Calculated properties

PET-MAD-S 1.6 (machine-learned potential) gives vanadium monoboride(1 1 0) surface (Fm3̄m) (9.1 Å thick) a surface energy of 4.0 J/m2.
RPBE predicts that SnSiO₄(1 0 0) surface (P4̄2₁m) (9.1 Å thick) (remark: doubtful: it includes the strain energy of another functional's geometry) has a surface energy of 0.5 J/m2.
HSE06@PBE predicts that the (001) surface of HfZrO4 (P21) (10.5 Å film) has a computed band gap of 3.7 eV.
WC predicts that Na₂LiF₃(101̄0) surface (P3̄m1) (11.0 Å thick) has a surface energy of 0.8 J/m2.
DFT (PBE) gives the (100) surface of GeSc2Te4 (I-4m2) (5.9 Å film) an ionization potential of 5.0 eV.
hybrid DFT (HSE06) predicts that a 2D sheet of Sn₂GeSe₆ (C2/m) (3L) has an electron affinity of 5.4 eV.
DFT-LDA gives a sheet of 1T-TiSSe (P3m1) (3 layers) a density of states at the Fermi level of 0.261 states/eV per atom.
DFT (PBE) predicts that In₃Ga₂AlP₆ (Pm) has a volume of 24 Å³/atom.
PET-OMat-S (machine-learned potential) predicts that InGa₅AsSb₅ (Cm) has a shear modulus (Hill average) of 26.53 GPa, a Young's modulus (Hill average) of 66.18 GPa, a highest zone-centre vibration of the computed cell of 222.8 cm⁻¹, an energy of mixing from Ga6AsSb5 and In6AsSb5 in the Cm structure of 7.503 meV/atom, a Poisson's ratio (Hill average) of 0.247 and a Vickers hardness (empirical estimate) of 4.006 GPa.
DFT (PBEsol) predicts that Mg replacing Si (MgSi) (site 2 of 3) in SiSn (Imm2) (sublattice concentration 1/15) (remark: doubtful: it relaxed to a cell whose proportions differ from the given one's by over 8%) has a substitution energy of 0.6 eV.
LDA (VWN) gives CsCl-type LiAg(1 1 0) surface (4.4 Å thick) (remark: doubtful: it includes the strain energy of another functional's geometry) a surface energy of 0.8 J/m2.
DFT (PBE) gives Pb₂SSe(112̄0) surface (R3̄m) (8.5 Å thick) (remark: doubtful: it includes the strain energy of another functional's geometry) a surface energy of 0.2 J/m2.
RPBE gives a neutral vacancy on the P sublattice (VP) in AlBNP (P6̄m2) (supercell size: 48 atoms, reference: pure elements) (remark: doubtful: it includes the strain energy of another functional's geometry) a formation energy of 5.0 eV.
PET-OMAD-S+D3(BJ) (machine-learned potential) gives Zn₂SSe(112̄0) surface (P3m1) (5.8 Å thick) a surface energy of 0.7 J/m2.
DFT (PBEsol) gives CuPt-ordered InAlP₂ a lattice constant a of 4.009 Å, a lattice constant c of 19.66 Å, a density of 3.709 g/cm³, a mean distance to the nearest neighbour of 2.407 Å and a mean distance from In to its 4 nearest neighbours of 2.511 Å.
DFT (PBE) predicts that Ti₄NiAl₁₁ (P4mm) has a density of states within about 0.4 eV of the Fermi level of 0.529 states/eV per atom, a spin polarisation near the Fermi level of -2.07 % and a largest spin moment on one atom of 0.285 μB.